Computed values

Calculations on an In atom (bonded to 5 O; to 6 O without the defect; 2.79 Å from the defect) at interstitial H (charge +1; as a hydroxyl; nearest metals Ga at 2.4 Å, In at 2.6 Å, In at 2.8 Å, Zn at 2.9 Å and Ga at 3.1 Å) in amorphous InGaZnO4 (cooled at 270 K/ps) with HSE06 on r²SCAN geometries (remark: such values missed their lab check, which had only other elements; a learned potential made the glass) yield a quadrupole coupling C_Q of ¹¹⁵In of -298 MHz.

With r2SCAN meta-GGA, we obtain for an In atom (bonded to 5 O; to 4 O without the defect; 2.52 Å from the defect) at interstitial H (charge +1; as a hydroxyl; nearest metals In at 2.5 Å, In at 2.7 Å, Zn at 2.7 Å, In at 2.9 Å and In at 3.1 Å) in In-Ga-Zn oxide (amorphous, 10:1:1 metal atomic ratio) (remark: such values missed their lab check, which had only other elements; a learned potential made the glass; the sign means little, as η is near 1) a quadrupole coupling C_Q of ¹¹⁵In of 292 MHz and a field-gradient asymmetry η of 0.99.

With HSE06 on r²SCAN geometries, we obtain for an In atom (bonded to 6 O; 3.53 Å from the defect) at interstitial H (charge +1; as a hydroxyl; nearest metals Ga at 2.5 Å, Ga at 2.6 Å, In at 2.9 Å, In at 3.3 Å and Zn at 3.5 Å) in In-Ga-Zn oxide (amorphous, 1:3:2 metal atomic ratio) (remark: such values missed their lab check, which had only other elements; a learned potential made the glass) a quadrupole coupling C_Q of ¹¹⁵In of 244 MHz.

With LAK on r²SCAN geometries, we obtain for an In atom (bonded to 5 O at 2.04 to 2.20 Å) in amorphous In-Ga-Zn oxide (In:Ga:Zn = 2:3:1) (defect-free, quenched sample 1) (remark: such values missed their lab check, which had only other elements; a learned potential made the glass) a quadrupole coupling C_Q of ¹¹⁵In of 257 MHz.

With HSE06 on r²SCAN geometries, we obtain for an In atom (bonded to 5 O at 2.02 to 2.34 Å) in amorphous InGaO_x (In/Ga = 3/1) (defect-free, melt-quenched sample 1) (remark: such values missed their lab check, which had only other elements; a learned potential made the glass) a quadrupole coupling C_Q of ¹¹⁵In of -182 MHz.

With HSE06 on r²SCAN geometries, we obtain for an In atom (bonded to 5 O; to 6 O without the defect; 2.44 Å from the defect) at an O vacancy (charge +2; the missing O was bonded to 4 In; nearest metals In at 2.2 Å, In at 2.4 Å, In at 2.4 Å, In at 2.4 Å and Zn at 3.6 Å) in amorphous In-Ga-Zn oxide (In:Ga:Zn = 5:1:3) (remark: such values missed their lab check, which had only other elements; a learned potential made the glass) a quadrupole coupling C_Q of ¹¹⁵In of -175 MHz.

Calculations on an In atom (bonded to 5 O at 2.01 to 2.22 Å) in In-Ga-Zn oxide (amorphous, 3:1:2 metal atomic ratio) (defect-free, melt-quenched sample 2) with HSE06 on r²SCAN geometries (remark: such values missed their lab check, which had only other elements; a learned potential made the glass) yield a quadrupole coupling C_Q of ¹¹⁵In of -276 MHz.

Calculations on an In atom (bonded to 5 O; 3.86 Å from the defect) at an O vacancy (charge +2; the missing O was bonded to 2 In, 1 Ga and 1 Zn; nearest metals Zn at 1.9 Å, Ga at 2.0 Å, In at 2.4 Å, In at 2.6 Å and Ga at 3.3 Å) in amorphous In-Ga-Zn oxide (In:Ga:Zn = 2:1:2) with LAK on r²SCAN geometries (remark: such values missed their lab check, which had only other elements; a learned potential made the glass) yield a quadrupole coupling C_Q of ¹¹⁵In of 252 MHz.